Computed values

- ordered Mg₀.₇₅Zn₀.₂₅O [Cmmm, orthorhombic]: GW (G0W0 from r²SCAN) theoretical direct gap Eg^dir 6.46 eV, Z factor at the valence band edge 0.80, quasiparticle residue at the bottom of the conduction band 0.85, bandgap calculated with spin–orbit coupling (SOC) 6.41 eV, theoretical minimum direct band gap with spin-orbit coupling 6.46 eV
- C₂₄H₂₆N₄Ni₂O₁₆ [P1̄, triclinic]: DFT-HSE06 theoretical direct gap Eg^dir 3.56 eV
- C₂₀H₂₀Br₂CuN₄O₄ [P1̄, triclinic]: DFT-HSE06 theoretical direct gap Eg^dir 3.17 eV
- Sn₂Ni₂BaO₇ [I4/mmm, tetragonal]: r²SCAN+U theoretical direct gap Eg^dir 2.06 eV, bandgap calculated with spin–orbit coupling (SOC) 2.06 eV
- Cr₂GdLiO₈ [I4̄m2, tetragonal]: DFT-HSE06 theoretical direct gap Eg^dir 3.46 eV
- RbNa2Cd2F7 [I4/mmm]: DFT-r2SCAN theoretical direct gap Eg^dir 5.53 eV
- TbSmRb₂O₄ [P2/m, monoclinic]: DFT-HSE06 (remark: 4f levels left out) theoretical direct gap Eg^dir 4.97 eV
- Ni2In-type rubidium sulphide: DFT-HSE06 theoretical direct gap Eg^dir 3.12 eV, bandgap calculated with spin–orbit coupling (SOC) 3.12 eV
- C8H14I2N2 [Cmce]: DFT-HSE06 theoretical direct gap Eg^dir 1.73 eV, bandgap calculated with spin–orbit coupling (SOC) 1.60 eV, theoretical minimum direct band gap with spin-orbit coupling 1.60 eV
- ScKCl₂F₂ [P4/mmm, tetragonal]: DFT-r2SCAN theoretical direct gap Eg^dir 4.89 eV
- VRbBr₃ [P6₃/mmc, hexagonal]: DFT-HSE06 theoretical direct gap Eg^dir 4.11 eV
- MgPb₂Cs₃F₉ [P3̄m1, trigonal]: DFT-HSE06 theoretical direct gap Eg^dir 5.79 eV, bandgap calculated with spin–orbit coupling (SOC) 4.50 eV, theoretical minimum direct band gap with spin-orbit coupling 4.80 eV
- Pd₂NiF₈ [C2/m, monoclinic]: DFT-HSE06 theoretical direct gap Eg^dir 2.64 eV
- NiCu₂Ba₂F₁₂ [P1̄, triclinic]: DFT-HSE06 theoretical direct gap Eg^dir 1.54 eV
- Pu₂CsF₈ [C2/m, monoclinic]: DFT-HSE06 theoretical direct gap Eg^dir 0.38 eV
- SnCdTl₂Br₆ [R3, rhombohedral]: DFT-HSE06 theoretical direct gap Eg^dir 2.95 eV, bandgap calculated with spin–orbit coupling (SOC) 2.39 eV, theoretical minimum direct band gap with spin-orbit coupling 2.90 eV
- SrAcScO4 [I4mm]: DFT-HSE06 theoretical direct gap Eg^dir 4.94 eV, bandgap calculated with spin–orbit coupling (SOC) 4.83 eV, theoretical minimum direct band gap with spin-orbit coupling 4.85 eV
- LaBi5O9 [Cm]: DFT-HSE06 theoretical direct gap Eg^dir 2.14 eV, bandgap calculated with spin–orbit coupling (SOC) 2.07 eV, theoretical minimum direct band gap with spin-orbit coupling 2.07 eV
- K3VS4 [Pnma]: DFT-HSE06 theoretical direct gap Eg^dir 2.60 eV, bandgap calculated with spin–orbit coupling (SOC) 2.60 eV
- Fr2RbAsF6 [Fm-3m]: DFT-HSE06 theoretical direct gap Eg^dir 5.91 eV, bandgap calculated with spin–orbit coupling (SOC) 5.70 eV, theoretical minimum direct band gap with spin-orbit coupling 5.89 eV
- RaUP₂O₈ [C2/c, monoclinic]: r²SCAN+U theoretical direct gap Eg^dir 1.82 eV, bandgap calculated with spin–orbit coupling (SOC) 1.68 eV
- WMg₂CuO₆ [P1, triclinic]: DFT-HSE06 theoretical direct gap Eg^dir 3.12 eV, bandgap calculated with spin–orbit coupling (SOC) 3.08 eV
- InLaS₃ [Pnma, orthorhombic]: DFT-r2SCAN theoretical direct gap Eg^dir 1.52 eV
- USe₂Br₂ [P1̄, triclinic]: r²SCAN+rVV10 theoretical direct gap Eg^dir 0.98 eV, bandgap calculated with spin–orbit coupling (SOC) 0.86 eV
- Ce3VO6 [R-3]: DFT-HSE06 theoretical direct gap Eg^dir 1.31 eV
- InLiNa₂F₆ [P2₁/c, monoclinic]: DFT-HSE06 theoretical direct gap Eg^dir 7.68 eV, bandgap calculated with spin–orbit coupling (SOC) 7.67 eV
- C₁₂H₂₂N₄O₂ [Fdd2, orthorhombic]: DFT-HSE06 theoretical direct gap Eg^dir 4.04 eV, bandgap calculated with spin–orbit coupling (SOC) 4.01 eV
- KAsS₃ [P2₁, monoclinic]: DFT-HSE06 theoretical direct gap Eg^dir 2.71 eV, bandgap calculated with spin–orbit coupling (SOC) 2.63 eV
- strontium metasilicate (SrSiO₃) [R3̄c, rhombohedral]: DFT-r2SCAN theoretical direct gap Eg^dir 5.13 eV
- RuNiYb₂O₆ [C2/m, monoclinic]: DFT-HSE06 theoretical direct gap Eg^dir 1.77 eV
- WZn₂AgO₆ [P1, triclinic]: DFT-r2SCAN theoretical direct gap Eg^dir 0.84 eV, bandgap calculated with spin–orbit coupling (SOC) 0.65 eV
- ZnBiF₅ [C2/c, monoclinic]: DFT-HSE06 theoretical direct gap Eg^dir 5.64 eV, bandgap calculated with spin–orbit coupling (SOC) 5.00 eV, theoretical minimum direct band gap with spin-orbit coupling 5.00 eV